| Compound | Symmetry | Theory | out-of-plane (c-axis) ρλ product [10⁻¹⁶ Ω m²] |
|---|---|---|---|
| Pt4GeSi | #123 | r2SCAN meta-GGA | 6.728 |